Calculated properties

compound, space group, system, method, result, experiment
(10-10) rhombohedral ordered Ba0.5Ca0.5F surface, "R-3m, no. 166", 3.8 Å thin film, HSE06 hybrid DFT, theoretical bandgap 0.00 eV, -
trigonal HfLaO6Sb, "P312, no. 149", -, r2SCAN meta-GGA, effective mass of electrons 0.55 mₑ, -
(11-20) rhombohedral ordered Mg0.2Cd0.8S0.6Se0.4 surface, "R3m, no. 160", 8.3 Å thin film, GGA-PBEsol, electron affinity 4.20 eV, -
monoclinic C7Mo2NbTa4, "Cm, no. 8", "Mn atom occupying a Mo lattice site (site 1 of 2), 1 of 6 replaced", r2SCAN meta-GGA, unit cell dimension a 10.44 Å; unit-cell edge length b 3.133 Å; length of lattice vector c 9.398 Å; average distance from the dopant site to its 6 nearest neighbors 2.177 Å; ΔV/V (per-atom volumes) -0.244 %, -
Cu2CdSiS4, Pmn21, -, PBE0, theoretical largest energy gap near the Fermi level 3.035 eV; theoretical HOMO-LUMO gap 3.035 eV, "band gap 2.45 eV (wurtz-stannite, 300 K, indirect)"
(10-10) hexagonal Au5Sc surface, "P-62m, no. 189", 17.3 Å thin film, SG4, work function 4.60 eV, -
Co3PdNi4, R3m, -, GGA-PBEsol, enthalpy of formation 0.06 eV/atom, -
tetragonal Rh4Si2Y, "P4_2/mnm, no. 136", "Sb atom occupying a Si lattice site, 1 of 8 replaced", r2SCAN meta-GGA, "near-Fermi-level density of states (DOS, window half-width ≈ 0.4 eV) 0.595 states/eV per atom", -